1. MoWNbS6 (space group P3m1), under uniaxial strain of +1.5% in the [11-20] direction: HSE06+D3(BJ) computed band gap E_g 0.00 eV